titanium phosphide TiP4 [C2/m, monoclinic], at the lattice parameters of VP4
functional: GGA-PBEsol
density of states within about 0.2 eV of the Fermi energy: 0.397 states/eV per atom
Drude plasma energy ħω_p averaged over directions: 4.162 eV
direction-averaged ρλ: 15.62 10⁻¹⁶ Ω m²

ordered Ba0.75Sr0.25 [Cmmm, orthorhombic]
functional: r²SCAN
density of states within about 0.2 eV of the Fermi energy: 1.233 states/eV per atom
Drude plasma energy ħω_p averaged over directions: 2.417 eV
direction-averaged ρλ: 31.16 10⁻¹⁶ Ω m²